At the RPBE//r2SCAN+rVV10 level, the reaction F* + SiF3* → SiF4 (ligand's removal by a reducing agent's fragment; following SiF4 → SiF3* + F*; the grafted Si is bonded to three W of the surface) on unpassivated W(110) surface (periodic surface cell, 1.13 nm²) (remark: not checked against measurements; a higher saddle may lie on the way; the saddle covers only part of the step) shows an overall kinetic barrier for reaction and desorption (largest cumulative climb between any state and a later one) of 0.64 eV.